Relaxed structures from a DFT study of Ti2AlC (P63/mmc); MAX-phase structure, in shear on (0001) along [2-1-10]

They can include metastable forms, forms that only their symmetry keeps from distorting, and reference structures, such as a clean host or a free molecule. Many lattices were held, and may come from another functional.

The crystal (Ti2AlC), relaxed in r2SCAN with its shear strain held at 1.4% and its other strains free:
{"group": "C2/c", "cell": {"a": 3.054, "b": 5.291, "c": 13.717, "beta": 90.8}, "sites": [["Al", "4e", 0, 0.3337, 0.25], ["C", "4a", 0, 0, 0], ["Ti", "8f", 0.0032, 0.3333, 0.5835]]}

The crystal (Ti2AlC), relaxed in r2SCAN with its shear strain held at 3.5% and its other strains free:
{"group": "C2/c", "cell": {"a": 3.054, "b": 5.292, "c": 13.737, "beta": 92.0}, "sites": [["Al", "4e", 0, 0.3353, 0.75], ["C", "4a", 0, 0, 0], ["Ti", "8f", 0.008, 0.3333, 0.0834]]}

The crystal (Ti2AlC), relaxed in r2SCAN with its shear strain held at 7% and its other strains free:
{"group": "C2/c", "cell": {"a": 3.05, "b": 5.297, "c": 13.809, "beta": 93.99}, "sites": [["Al", "4e", 0, 0.3411, 0.25], ["C", "4a", 0, 0, 0], ["Ti", "8f", 0.0168, 0.3333, 0.5831]]}

The crystal (Ti2AlC), relaxed in r2SCAN with its shear strain held at 10.5% and its other strains free:
{"group": "C2/c", "cell": {"a": 3.044, "b": 5.304, "c": 13.917, "beta": 95.94}, "sites": [["Al", "4e", 0, 0.3502, 0.25], ["C", "4a", 0, 0, 0], ["Ti", "8f", 0.027, 0.3333, 0.5827]]}

The crystal (Ti2AlC), relaxed in r2SCAN with its shear strain held at 17.5% and its other strains free:
{"group": "C2/c", "cell": {"a": 3.032, "b": 5.322, "c": 14.008, "beta": 92.59}, "sites": [["Al", "4e", 0, 0.1291, 0.25], ["C", "4c", 0.25, 0.25, 0], ["Ti", "8f", 0.2213, 0.4164, 0.4184]]}

The crystal (Ti2AlC), relaxed in r2SCAN with its shear strain held at 12.25% and its other strains free:
{"group": "C2/c", "cell": {"a": 3.042, "b": 5.308, "c": 13.948, "beta": 95.6}, "sites": [["Al", "4e", 0, 0.3938, 0.75], ["C", "4d", 0.25, 0.25, 0.5], ["Ti", "8f", 0.2001, 0.0834, 0.9176]]}

The crystal (Ti2AlC), relaxed in r2SCAN with its shear strain held at 15.75% and its other strains free:
{"group": "C2/c", "cell": {"a": 3.036, "b": 5.317, "c": 13.989, "beta": 93.59}, "sites": [["Al", "4e", 0, 0.3796, 0.75], ["C", "4d", 0.25, 0.25, 0.5], ["Ti", "8f", 0.2134, 0.0835, 0.9181]]}

The crystal (Ti2AlC), relaxed in r2SCAN with its shear strain held at 14% and its other strains free:
{"group": "C2/c", "cell": {"a": 3.039, "b": 5.312, "c": 13.966, "beta": 94.6}, "sites": [["Al", "4e", 0, 0.3871, 0.75], ["C", "4d", 0.25, 0.25, 0.5], ["Ti", "8f", 0.2065, 0.0835, 0.9179]]}

The crystal (Ti2AlC), relaxed in PBEsol with its shear strain held at 1.4% and its other strains free:
{"group": "C2/c", "cell": {"a": 3.038, "b": 5.263, "c": 13.644, "beta": 90.8}, "sites": [["Al", "4e", 0, 0.3337, 0.75], ["C", "4a", 0, 0, 0], ["Ti", "8f", 0.0033, 0.3333, 0.0833]]}

The crystal (Ti2AlC), relaxed in PBEsol with its shear strain held at 3.5% and its other strains free:
{"group": "C2/c", "cell": {"a": 3.037, "b": 5.264, "c": 13.665, "beta": 92.0}, "sites": [["Al", "4e", 0, 0.3354, 0.75], ["C", "4a", 0, 0, 0], ["Ti", "8f", 0.0083, 0.3333, 0.0832]]}

The crystal (Ti2AlC), relaxed in PBEsol with its shear strain held at 7% and its other strains free:
{"group": "C2/c", "cell": {"a": 3.033, "b": 5.267, "c": 13.739, "beta": 93.98}, "sites": [["Al", "4e", 0, 0.3414, 0.75], ["C", "4a", 0, 0, 0], ["Ti", "8f", 0.0173, 0.3333, 0.0829]]}

The crystal (Ti2AlC), relaxed in PBEsol with its shear strain held at 10.5% and its other strains free:
{"group": "C2/c", "cell": {"a": 3.027, "b": 5.276, "c": 13.847, "beta": 95.94}, "sites": [["Al", "4e", 0, 0.3511, 0.25], ["C", "4a", 0, 0, 0], ["Ti", "8f", 0.0275, 0.3332, 0.5825]]}

The crystal (Ti2AlC), relaxed in PBEsol with its shear strain held at 17.5% and its other strains free:
{"group": "C2/c", "cell": {"a": 3.013, "b": 5.293, "c": 13.937, "beta": 92.57}, "sites": [["Al", "4e", 0, 0.3689, 0.75], ["C", "4d", 0.25, 0.25, 0.5], ["Ti", "8f", 0.2225, 0.0835, 0.9185]]}

The crystal (Ti2AlC), relaxed in PBEsol with its shear strain held at 12.25% and its other strains free:
{"group": "C2/c", "cell": {"a": 3.024, "b": 5.279, "c": 13.878, "beta": 95.6}, "sites": [["Al", "4e", 0, 0.3927, 0.75], ["C", "4d", 0.25, 0.25, 0.5], ["Ti", "8f", 0.2011, 0.0833, 0.9178]]}

The crystal (Ti2AlC), relaxed in PBEsol with its shear strain held at 15.75% and its other strains free:
{"group": "C2/c", "cell": {"a": 3.016, "b": 5.29, "c": 13.916, "beta": 93.58}, "sites": [["Al", "4e", 0, 0.3777, 0.75], ["C", "4d", 0.25, 0.25, 0.5], ["Ti", "8f", 0.2147, 0.0833, 0.9183]]}

The crystal (Ti2AlC), relaxed in PBEsol with its shear strain held at 14% and its other strains free:
{"group": "C2/c", "cell": {"a": 3.02, "b": 5.284, "c": 13.896, "beta": 94.58}, "sites": [["Al", "4e", 0, 0.3857, 0.75], ["C", "4d", 0.25, 0.25, 0.5], ["Ti", "8f", 0.2076, 0.0833, 0.918]]}

The crystal (Ti2AlC), relaxed in RPBE with its shear strain held at 1.4% and its other strains free:
{"group": "C2/c", "cell": {"a": 3.085, "b": 5.344, "c": 13.841, "beta": 90.8}, "sites": [["Al", "4e", 0, 0.3337, 0.75], ["C", "4a", 0, 0, 0], ["Ti", "8f", 0.0032, 0.3333, 0.0831]]}

The crystal (Ti2AlC), relaxed in RPBE with its shear strain held at 3.5% and its other strains free:
{"group": "C2/c", "cell": {"a": 3.084, "b": 5.345, "c": 13.862, "beta": 92.0}, "sites": [["Al", "4e", 0, 0.3353, 0.25], ["C", "4a", 0, 0, 0], ["Ti", "8f", 0.0081, 0.3333, 0.583]]}

The crystal (Ti2AlC), relaxed in RPBE with its shear strain held at 7% and its other strains free:
{"group": "C2/c", "cell": {"a": 3.081, "b": 5.349, "c": 13.936, "beta": 93.99}, "sites": [["Al", "4e", 0, 0.341, 0.25], ["C", "4a", 0, 0, 0], ["Ti", "8f", 0.017, 0.3333, 0.5827]]}

The crystal (Ti2AlC), relaxed in RPBE with its shear strain held at 10.5% and its other strains free:
{"group": "C2/c", "cell": {"a": 3.076, "b": 5.357, "c": 14.047, "beta": 95.94}, "sites": [["Al", "4e", 0, 0.3504, 0.75], ["C", "4a", 0, 0, 0], ["Ti", "8f", 0.0271, 0.3333, 0.0823]]}

The crystal (Ti2AlC), relaxed in RPBE with its shear strain held at 17.5% and its other strains free:
{"group": "C2/c", "cell": {"a": 3.065, "b": 5.372, "c": 14.143, "beta": 92.61}, "sites": [["Al", "4e", 0, 0.1295, 0.75], ["C", "4d", 0.25, 0.25, 0.5], ["Ti", "8f", 0.222, 0.4163, 0.9188]]}

The crystal (Ti2AlC), relaxed in RPBE with its shear strain held at 12.25% and its other strains free:
{"group": "C2/c", "cell": {"a": 3.074, "b": 5.359, "c": 14.08, "beta": 95.62}, "sites": [["Al", "4e", 0, 0.1064, 0.25], ["C", "4c", 0.25, 0.25, 0], ["Ti", "8f", 0.2008, 0.4166, 0.418]]}

The crystal (Ti2AlC), relaxed in RPBE with its shear strain held at 15.75% and its other strains free:
{"group": "C2/c", "cell": {"a": 3.067, "b": 5.369, "c": 14.12, "beta": 93.61}, "sites": [["Al", "4e", 0, 0.3789, 0.75], ["C", "4d", 0.25, 0.25, 0.5], ["Ti", "8f", 0.2143, 0.0835, 0.9185]]}

The crystal (Ti2AlC), relaxed in RPBE with its shear strain held at 14% and its other strains free:
{"group": "C2/c", "cell": {"a": 3.071, "b": 5.364, "c": 14.099, "beta": 94.61}, "sites": [["Al", "4e", 0, 0.3868, 0.75], ["C", "4d", 0.25, 0.25, 0.5], ["Ti", "8f", 0.2072, 0.0835, 0.9183]]}
